{"formula": "the gas-phase dissociative ionization e⁻ + SiEt(NMe2)2 → SiEt(NMe2)⁺ + NMe2 + 2 e⁻", "xc": "B2GP-PLYP-D3(BJ)//ωB97X-D3(BJ)", "remark": "not checked against measurements", "thermochemical threshold E_th(0 K) [eV]": 9.62}
{"formula": "the gas-phase dissociative electron attachment e⁻ + PGMEA → CH3CHOC(O)CH3 + CH2OMe⁻ (rearranged)", "case": "parent molecule: 1-methoxy-2-propyl acetate", "xc": "PBE0-D3(BJ)//ωB97X-D3(BJ)", "remark": "not checked against measurements", "thermochemical threshold E_th(0 K) [eV]": 1.67}
{"formula": "gas-phase dissociative ionization e⁻ + Mo(CO)2(CNMe) → Mo(CO)2 + CNMe⁺ + 2 e⁻", "case": "CNMe: methyl isocyanide", "xc": "r²SCAN-D4//ωB97X-D3(BJ)", "remark": "not checked against measurements; a ground state's spin is unsure", "thermochemical threshold E_th(0 K) [eV]": 13.75}
{"formula": "gas-phase dissociative electron attachment e⁻ + WCp(NO) → W(NO)⁻ + Cp", "xc": "PBE0-D3(BJ)//ωB97X-D3(BJ)", "remark": "not checked against measurements; a ground state's spin is unsure", "thermochemical threshold E_th(0 K) [eV]": 2.65}
{"formula": "gas-phase dissociative electron attachment e⁻ + FeCpH(CO)2 → FeH(CO)2 + Cp⁻", "xc": "B2GP-PLYP-D3(BJ)//ωB97X-D3(BJ)", "remark": "not checked against measurements; the double hybrid and the other functionals disagree; a ground state's spin is unsure; spin-contaminated", "thermochemical threshold E_th(0 K) [eV]": 3.61}
{"formula": "reaction Nb(OH)3(g) + e⁻ → Nb(OH)2⁺(g) + OH(g) + 2e⁻", "xc": "PBE0-D3(BJ)//ωB97X-D3(BJ)", "remark": "not checked against measurements; a ground state's spin is unsure", "thermochemical threshold E_th(0 K) [eV]": 11.31}
{"formula": "gas-phase electron-impact dissociative ionization CH2ClI + e⁻ → Cl⁺ + CH2I + 2e⁻", "xc": "B2GP-PLYP-D3(BJ)//ωB97X-D3(BJ)", "remark": "this method's mean absolute error is over its lab check's limit", "thermochemical threshold E_th(0 K) [eV]": 16.17}
{"formula": "gas-phase dissociative ionization e⁻ + Nb(NtBu)Cl2 → Nb(NtBu)Cl + Cl⁺ + 2 e⁻", "xc": "PBE0-D3(BJ)//ωB97X-D3(BJ)", "remark": "not checked against measurements", "thermochemical threshold E_th(0 K) [eV]": 17.87}
{"formula": "gas-phase dissociative ionization e⁻ + Rh(acac)(C2H4)2 → Rh(C2H4)2⁺ + acac + 2 e⁻", "case": "acac: acetylacetonato", "xc": "B2GP-PLYP-D3(BJ)//ωB97X-D3(BJ)", "remark": "not checked against measurements; a ground state's spin is unsure", "thermochemical threshold E_th(0 K) [eV]": 10.81}
{"formula": "the gas-phase dissociative ionization e⁻ + Mo(NtBu)(OH) → Mo(OH)⁺ + NtBu + 2 e⁻", "xc": "B2GP-PLYP-D3(BJ)//ωB97X-D3(BJ)", "remark": "not checked against measurements", "thermochemical threshold E_th(0 K) [eV]": 12.66}
{"formula": "TiH3⁻ formation through loss of neutral SH in DEA to gaseous TiH3(SH)", "xc": "r²SCAN-D4//ωB97X-D3(BJ)", "remark": "not checked against measurements", "thermochemical threshold E_th(0 K) [eV]": 2.31}
{"formula": "Cl⁻ formation from gaseous WCl5(NCO) by electron-induced ion-pair dissociation, leaving WCl4(NCO)⁺", "xc": "B2GP-PLYP-D3(BJ)//ωB97X-D3(BJ)", "remark": "not checked against measurements", "thermochemical threshold E_th(0 K) [eV]": 7.03}
{"formula": "electron-impact cracking of CoF(CO)2 gas to Co(CO)2⁺ + F + 2e⁻", "xc": "r²SCAN-D4//ωB97X-D3(BJ)", "remark": "not checked against measurements", "thermochemical threshold E_th(0 K) [eV]": 12.04}
{"formula": "gas-phase dissociative electron attachment e⁻ + SiEt(NMe2) → Si(NMe2) + C2H5⁻", "xc": "r²SCAN-D4//ωB97X-D3(BJ)", "remark": "not checked against measurements", "thermochemical threshold E_th(0 K) [eV]": 3.02}
{"formula": "gas-phase dissociative ionization e⁻ + In(CH2SiMe3)Cl2 → In(CH2SiMe3)Cl + Cl⁺ + 2 e⁻", "xc": "B2GP-PLYP-D3(BJ)//ωB97X-D3(BJ)", "remark": "not checked against measurements", "thermochemical threshold E_th(0 K) [eV]": 16.75}
{"formula": "the gas-phase dissociative electron attachment e⁻ + CH2NMe2 → NMe2 + CH2⁻", "case": "parent molecule: dimethylaminomethyl radical", "xc": "B2GP-PLYP-D3(BJ)//ωB97X-D3(BJ)", "remark": "not checked against measurements", "thermochemical threshold E_th(0 K) [eV]": 3.52}
{"formula": "gas-phase dissociative electron attachment e⁻ + ZrEt → Zr⁻ + C2H5", "xc": "r²SCAN-D4//ωB97X-D3(BJ)", "remark": "not checked against measurements; a ground state's spin is unsure; an atom's spin-orbit lowering may be too small", "thermochemical threshold E_th(0 K) [eV]": 1.72}
{"formula": "gas-phase electron-impact dissociative ionization W(CO)(N2) + e⁻ → CO⁺ + W(N2) + 2e⁻", "xc": "PBE0-D3(BJ)//ωB97X-D3(BJ)", "remark": "not checked against measurements; includes a large, rough spin-orbit shift; a ground state's spin is unsure", "thermochemical threshold E_th(0 K) [eV]": 15.79}
{"formula": "the gas-phase dissociative ionization e⁻ + SbF5 → SbF4 + F⁺ + 2 e⁻", "xc": "B2GP-PLYP-D3(BJ)//ωB97X-D3(BJ)", "remark": "not checked against measurements", "thermochemical threshold E_th(0 K) [eV]": 21.59}
{"formula": "the gas-phase ion-pair formation e⁻ + SiCl2Br2 → SiClBr2⁺ + Cl⁻ + e⁻", "xc": "CCSD(T)//ωB97X-D3(BJ)", "remark": "not checked against measurements", "thermochemical threshold E_th(0 K) [eV]": 8.69}
{"formula": "the gas-phase dissociative electron attachment e⁻ + BCl2(NCO) → BCl2⁻ + NCO", "xc": "r²SCAN-D4//ωB97X-D3(BJ)", "remark": "not checked against measurements", "thermochemical threshold E_th(0 K) [eV]": 4.36}
{"formula": "gas-phase ion-pair formation e⁻ + ZrCl2(NEtMe) → ZrCl2⁻ + NEtMe⁺ (rearranged) + e⁻", "xc": "ωB97M-V//ωB97X-D3(BJ)", "remark": "not checked against measurements", "thermochemical threshold E_th(0 K) [eV]": 7.71}
{"formula": "dissociative electron capture by gaseous CoOF2 to give CoOF + F⁻", "xc": "PBE0-D3(BJ)//ωB97X-D3(BJ)", "remark": "not checked against measurements", "thermochemical threshold E_th(0 K) [eV]": -0.63}
{"formula": "Mg(NH2)⁻ formation through loss of neutral NH2 in DEA to gaseous Mg(NH2)2", "xc": "CCSD(T)//ωB97X-D3(BJ)", "remark": "not checked against measurements", "thermochemical threshold E_th(0 K) [eV]": 2.54}
{"formula": "the gas-phase dissociative electron attachment e⁻ + ClNO → NCl + O⁻", "xc": "PBE0-D3(BJ)//ωB97X-D3(BJ)", "remark": "not checked against measurements", "thermochemical threshold E_th(0 K) [eV]": 3.81}
{"formula": "reaction RhCl(PF3)2(g) + e⁻ → RhCl(PF3)⁻(g) + PF3⁺(g) + e⁻", "xc": "r²SCAN-D4//ωB97X-D3(BJ)", "remark": "not checked against measurements", "thermochemical threshold E_th(0 K) [eV]": 10.30}
{"formula": "gas-phase ion-pair formation e⁻ + HiPr-fmd → (CH3)2CHNHCHNC(CH3)2⁺ + H⁻ + e⁻", "case": "parent molecule: N,N'-diisopropylformamidine", "xc": "B2GP-PLYP-D3(BJ)//ωB97X-D3(BJ)", "remark": "not checked against measurements", "thermochemical threshold E_th(0 K) [eV]": 8.23}
{"formula": "gas-phase dissociative ionization e⁻ + IrCp(CO)(PMe3) → IrCp(PMe3)⁺ + CO + 2 e⁻", "xc": "ωB97M-V//ωB97X-D3(BJ)", "remark": "not checked against measurements", "thermochemical threshold E_th(0 K) [eV]": 8.73}
{"formula": "gas-phase dissociative ionization e⁻ + GaMe3(OMe2) → GaMe3⁺ + Me2O + 2 e⁻", "xc": "PBE0-D3(BJ)//ωB97X-D3(BJ)", "remark": "not checked against measurements", "thermochemical threshold E_th(0 K) [eV]": 8.91}
{"formula": "gas-phase dissociative ionization e⁻ + ZrCpBr2 → ZrCpBr⁺ + Br + 2 e⁻", "xc": "r²SCAN-D4//ωB97X-D3(BJ)", "remark": "not checked against measurements", "thermochemical threshold E_th(0 K) [eV]": 10.90}
{"formula": "gas-phase dissociative electron attachment e⁻ + InH2(iPr) → InH2⁻ + iPr", "xc": "ωB97M-V//ωB97X-D3(BJ)", "remark": "not checked against measurements", "thermochemical threshold E_th(0 K) [eV]": 0.94}
{"formula": "gas-phase electron-impact dissociative ionization SnH2Cl + e⁻ → H⁺ + SnHCl + 2e⁻", "xc": "B2GP-PLYP-D3(BJ)//ωB97X-D3(BJ)", "remark": "not checked against measurements", "thermochemical threshold E_th(0 K) [eV]": 15.04}